Simulation summary

| Formula | Symmetry | Case | Method | Remark | Result |
|---|---|---|---|---|---|
| RhPdO2 | R-3m | (10-10) surface, 5.2 Å film | MS-PBEl | - | D(E) averaged from about 0.2 eV below to about 0.2 eV above E<sub>F</sub> 0.496 states/eV per atom |
| Sr-Ni-Ag compound Sr<sub>3</sub>NiAg | C2/m | (010)-oriented surface, d<sub>slab</sub> = 8.2 Å | DFT-r2SCAN | doubtful: the cells may differ in a second way, such as a distortion that only some of them made, so their differences needn't come from the stated change | D(E) averaged from about 0.2 eV below to about 0.2 eV above E<sub>F</sub> 0.716 states/eV per atom |
| lanthanum silver silicide LaAg<sub>2</sub>Si<sub>2</sub> | I4/mmm | - | r2SCAN+D3(BJ)+SOC | - | D(E) averaged from about 0.2 eV below to about 0.2 eV above E<sub>F</sub> 0.243 states/eV per atom |
| bismuth selenide Bi<sub>5</sub>Se<sub>8</sub> | F-43m | (001)-oriented surface, d<sub>slab</sub> = 11.9 Å | DFT-PBEsol | - | D(E) averaged from about 0.2 eV below to about 0.2 eV above E<sub>F</sub> 0.434 states/eV per atom |
| Ca-Au-Ag-Al compound CaAu<sub>2</sub>AgAl<sub>2</sub> | P-3m1 | (11-20)-oriented surface, d<sub>slab</sub> = 4.4 Å | DFT-PBEsol | doubtful | D(E) averaged from about 0.2 eV below to about 0.2 eV above E<sub>F</sub> 0.629 states/eV per atom |
| LaSc<sub>2</sub>NO<sub>2</sub> | P-3m1 | - | OFR2 | - | D(E) averaged from about 0.2 eV below to about 0.2 eV above E<sub>F</sub> 0.189 states/eV per atom |
| Nb2WMo2S10 | Cm | sheet, 2 layers | r2SCAN+D3(BJ) | - | D(E) averaged from about 0.2 eV below to about 0.2 eV above E<sub>F</sub> 0.327 states/eV per atom |
| V-W-Al compound V<sub>3</sub>W<sub>2</sub>Al | P4/mmm | (110)-oriented surface, d<sub>slab</sub> = 8.8 Å | DFT-r2SCAN | - | D(E) averaged from about 0.2 eV below to about 0.2 eV above E<sub>F</sub> 0.884 states/eV per atom |
| In<sub>2</sub>GaTe<sub>2</sub>Se | I4mm | (100)-oriented surface, d<sub>slab</sub> = 6.3 Å | HISS | - | D(E) averaged from about 0.2 eV below to about 0.2 eV above E<sub>F</sub> 0.199 states/eV per atom |
| hafnium oxide Hf<sub>4</sub>O | Fdd2 | (110)-oriented surface, d<sub>slab</sub> = 14.9 Å | DFT-PBEsol | - | D(E) averaged from about 0.2 eV below to about 0.2 eV above E<sub>F</sub> 0.780 states/eV per atom |
| technetium phosphide Tc<sub>2</sub>P<sub>3</sub> | - | (100) thin film, thickness ~10 Å, Sb replacing the outermost P atoms | DFT-r2SCAN | - | D(E) averaged from about 0.2 eV below to about 0.2 eV above E<sub>F</sub> 0.485 states/eV per atom |
| scandium iron carbide ScFeC<sub>2</sub> | P4/nmm | (100)-oriented surface, d<sub>slab</sub> = 6.6 Å | DFT-HSE06 | - | D(E) averaged from about 0.2 eV below to about 0.2 eV above E<sub>F</sub> 0.170 states/eV per atom; spin polarization near the Fermi level 8.58 %; maximum site-projected spin moment 3.070 μ_B |
| Ir-Sn compound IrSn<sub>4</sub> | Ccce | (010)-oriented surface, d<sub>slab</sub> = 23.0 Å | DFT-PBEsol | doubtful | D(E) averaged from about 0.2 eV below to about 0.2 eV above E<sub>F</sub> 0.431 states/eV per atom |
| Ti-V-Mn compound Ti<sub>2</sub>V<sub>2</sub>Mn | I4/mmm | (110)-oriented surface, d<sub>slab</sub> = 6.4 Å | DFT-PBEsol | - | D(E) averaged from about 0.2 eV below to about 0.2 eV above E<sub>F</sub> 1.595 states/eV per atom; spin polarization near the Fermi level -17.17 %; maximum site-projected spin moment 1.565 μ_B |
| Hf-Ru-Rh compound Hf<sub>5</sub>RuRh<sub>4</sub> | P4/mmm | (110)-oriented surface, d<sub>slab</sub> = 7.0 Å | DFT-r2SCAN | - | D(E) averaged from about 0.2 eV below to about 0.2 eV above E<sub>F</sub> 0.516 states/eV per atom |
| La-Ga-Al compound LaGa<sub>2</sub>Al<sub>4</sub> | Cmmm | (100)-oriented surface, d<sub>slab</sub> = 6.3 Å | DFT-HSE06 | doubtful | D(E) averaged from about 0.2 eV below to about 0.2 eV above E<sub>F</sub> 0.423 states/eV per atom |